Calculated properties

Calculations on bis(ethylcyclopentadienyl)ruthenium adsorbed on a full inhibitor layer of butylphosphonic acid (bound by BuPO3H2 + OH* → PC4H10O3* + H2O; 3.4 per nm²) on amorphous SiO2 with 4.1 OH per nm² (1.45 nm² cell, gas at 10 Pa) with transition-state theory on rev-vdW-DF2//r2SCAN+rVV10 (remark: not checked against measurements; one patch of a glass that a learned potential made; the slab has a lower form; with estimated vibrations) yield a base-10 logarithm of the equilibrium fractional coverage of the intact adsorbate at 250 °C, without reactions of -8.3. With transition-state theory on r2SCAN+rVV10, we obtain for Mo(CO)6 adsorbed on a full inhibitor layer of benzotriazole (bound by benzotriazole + NH2* → C6H4N3* + NH3; 3.4 per nm²), less one molecule per cell, on amorphous Si$_{3}$N$_{4}$ with surface densities of 4.3 NH$_{2}$ and 4.3 NH per nm² (1.16 nm² supercell, gas pressure 10 Pa) (remark: not checked against measurements; one patch of a glass that a learned potential made; the slab has a lower form; with estimated vibrations) a base-10 logarithm of the equilibrium fractional coverage of the intact adsorbate at 250 °C, without reactions of -6.7. With transition-state theory on rev-vdW-DF2//r2SCAN+rVV10, we obtain for MoCl5 adsorbed on a full inhibitor layer of hexafluoroacetylacetone (enol) (bound by Hhfac → C5HO2F6* + ½ H2; 2.6 per nm²) on bare Mo(110) (1.54 nm² cell, gas at 10 Pa) (remark: not checked against measurements; the adsorbed precursor has a lower state, perhaps behind a barrier; with estimated vibrations) a base-10 logarithm of the equilibrium fractional coverage of the intact adsorbate at 400 °C, without reactions of -10.7. With transition-state theory on HSE06-D3(BJ)//r2SCAN+rVV10, we obtain for tetrakis(tert-butoxo)hafnium adsorbed on a full inhibitor layer of (dimethylamino)trimethylsilane (bound by SiMe3(NMe2) + H* → SiC3H9* + C2H7N; 2.5 per nm²), less one molecule per cell, on amorphous HfO2 with 6.7 OH per nm² (1.19 nm² cell, gas at 10 Pa) (remark: not checked against measurements; crowded by its periodic images; one patch of a glass that a learned potential made; with estimated vibrations) a base-10 logarithm of the equilibrium fractional coverage of the intact adsorbate at 250 °C, without reactions of -3.9. With transition-state theory on r2SCAN+rVV10, we obtain for MoCl5 adsorbed on a full inhibitor layer of butanethiol (bound by BuSH → C4H9S* + ½ H2; 5.7 per nm²) on bare ruthenium(0001) (1.57 nm² supercell, gas pressure 10 Pa) (remark: not checked against measurements; each molecule is taken to wait as the bound ion; the adsorbed precursor is ionized, so this holds only at about one per cell; with estimated vibrations) a base-10 logarithm of the equilibrium fractional coverage of the intact adsorbate at 400 °C, without reactions of -1.8. With transition-state theory on rev-vdW-DF2//r2SCAN+rVV10, we obtain for pyridine adsorbed on disordered RuO$_{2}$ on Ru(0001) with an OH density of 3.8 nm⁻² (ruthenium native-oxide model) (1.57 nm² supercell, gas pressure 10 Pa) (remark: not checked against measurements; includes a rearrangement of the surface; its electronic state is in doubt; one patch of a glass that a learned potential made) a base-10 logarithm of the equilibrium fractional coverage of the intact adsorbate at 250 °C, without reactions of -1.1. Calculations on (1-ethyl-1,4-cyclohexadiene)(ethylbenzene)ruthenium adsorbed on a full inhibitor layer of acetic acid (bound by AcOH → C2H3O2* + ½ H2; 5.6 per nm²), less one molecule per cell, on clean TiN(100) surface (1.78 nm² supercell, gas pressure 10 Pa) with transition-state theory on rev-vdW-DF2//r2SCAN+rVV10 (remark: not checked against measurements; with estimated vibrations) yield a base-10 logarithm of the equilibrium fractional coverage of the intact adsorbate at 250 °C, without reactions of -7.5. With transition-state theory on rev-vdW-DF2//r2SCAN+rVV10, we obtain for HfCl4 adsorbed on a full inhibitor layer of butanethiol (bound by BuSH + OH* → C4H9S* + H2O; 3.0 per nm²) on hydroxylated monoclinic ZrO2(-111), with 4.5 bridging OH per nm² (1.33 nm² cell, gas at 10 Pa) (remark: not checked against measurements; with estimated vibrations) a base-10 logarithm of the equilibrium fractional coverage of the intact adsorbate at 250 °C, without reactions of 0.0. Calculations on tetrakis(dimethylamido)hafnium adsorbed on a full inhibitor layer of bis(dimethylamino)dimethylsilane (bound by SiMe2(NMe2)2 + H* → SiC4H12N* + C2H7N; 1.8 per nm²), less one molecule per cell, on amorphous Al2O3 with 7.2 OH per nm² (1.11 nm² cell, gas at 10 Pa) with transition-state theory on ωB97M-V//r2SCAN+rVV10 (remark: not checked against measurements; crowded by its periodic images; one patch of a glass that a learned potential made; the slab has a lower form; with estimated vibrations) yield a base-10 logarithm of the equilibrium fractional coverage of the intact adsorbate at 250 °C, without reactions of -3.9. Calculations on bis(ethylcyclopentadienyl)ruthenium adsorbed on a full inhibitor layer of diethyl sulfide (bound by Et2S → C4H9S* + ½ H2; 2.7 per nm²) on bare copper(111) (1.48 nm² supercell, gas pressure 10 Pa) with transition-state theory on r2SCAN+rVV10 (remark: not checked against measurements; with estimated vibrations) yield a base-10 logarithm of the equilibrium fractional coverage of the intact adsorbate at 250 °C, without reactions of -8.9. Calculations on H2 adsorbed on amorphous Ta2O5 with 4.7 OH per nm², carrying the product of O-H* + Ru(dmbd)(CO)3 → O-Ru(CO)3(dmbd·H)* (1.27 nm² cell, gas at 10 Pa) with transition-state theory on ωB97M-V//r2SCAN+rVV10 (remark: not checked against measurements; one patch of a glass that a learned potential made; the precursor's own reaction is doubtful; the slab has a lower form) yield a base-10 logarithm of the equilibrium fractional coverage of the intact adsorbate at 250 °C, without reactions of -7.0. Calculations on HfCl4 adsorbed on a full inhibitor layer of diethyl sulfide (bound by Et2S → C2H5S* + C2H5*; 2.7 per nm²) on bare tungsten(110) (1.48 nm² supercell, gas pressure 10 Pa) with transition-state theory on optB88-vdW//r2SCAN+rVV10 (remark: not checked against measurements; with estimated vibrations) yield a base-10 logarithm of the equilibrium fractional coverage of the intact adsorbate at 250 °C, without reactions of -7.4. Calculations on H2 adsorbed on AlN(0001), with NH2 on three in four of the top Al atoms and NH3 on the rest, carrying the product of Ru(tmm)(CO)3 → Ru(tmm)(CO)2* + CO (1.00 nm² supercell, gas pressure 10 Pa) with transition-state theory on r2SCAN+rVV10 (remark: not checked against measurements; the polar slab has an unscreened field; the precursor's own reaction is doubtful) yield a base-10 logarithm of the equilibrium fractional coverage of the intact adsorbate at 250 °C, without reactions of -7.2. Calculations on H2 adsorbed on amorphous TiO2 with 4.1 OH per nm², carrying the product of O-H* + Ru(EtCp)2 → O-Ru(EtCp)* + EtCpH (1.46 nm² cell, gas at 10 Pa) with transition-state theory on HSE06-D3(BJ)//r2SCAN+rVV10 (remark: not checked against measurements; includes a rearrangement of the surface; one patch of a glass that a learned potential made; the adsorbed molecule has a nearly broken bond) yield a base-10 logarithm of the equilibrium fractional coverage of the intact adsorbate at 250 °C, without reactions of -7.1. Calculations on MoO2Cl2 adsorbed on a full inhibitor layer of acetic acid (bound by AcOH + OH* → C2H3O2* + H2O; 3.4 per nm²), less one molecule per cell, on amorphous WO3 with 4.1 OH per nm² (a model of tungsten's native oxide) (1.46 nm² cell, gas at 10 Pa) with transition-state theory on rev-vdW-DF2//r2SCAN+rVV10 (remark: not checked against measurements; one patch of a glass that a learned potential made; with estimated vibrations) yield a base-10 logarithm of the equilibrium fractional coverage of the intact adsorbate at 400 °C, without reactions of -8.8. Calculations on MoCl5 adsorbed on a full inhibitor layer of bis(dimethylamino)dimethylsilane (bound by SiMe2(NMe2)2 + H* → SiC4H12N* + C2H7N; 1.4 per nm²) on Cu2O(100) with 5.6 bridging OH per nm² (a model of copper's native oxide) (1.43 nm² cell, gas at 10 Pa) with transition-state theory on optB88-vdW//r2SCAN+rVV10 (remark: not checked against measurements; with estimated vibrations) yield a base-10 logarithm of the equilibrium fractional coverage of the intact adsorbate at 400 °C, without reactions of -0.1. With transition-state theory on HSE06-D3(BJ)//r2SCAN+rVV10, we obtain for (dimethylamino)trimethylsilane adsorbed on Si$_{0.5}$Ge$_{0.5}$(100)-(2×1) with the dangling bond of each dimer atom saturated by one H (1.22 nm² supercell, gas pressure 10 Pa) (remark: not checked against measurements; one random arrangement of the alloy) a base-10 logarithm of the equilibrium fractional coverage of the intact adsorbate at 250 °C, without reactions of -7.9. Calculations on Mo(C6H6)2 adsorbed on bare cobalt(0001) (0.84 nm² supercell, gas pressure 10 Pa) with transition-state theory on optB88-vdW//r2SCAN+rVV10 (remark: not checked against measurements; a structure isn't fully relaxed; crowded by its periodic images; the adsorbed molecule has a nearly broken bond) yield a base-10 logarithm of the equilibrium fractional coverage of the intact adsorbate at 250 °C, without reactions of 0.0.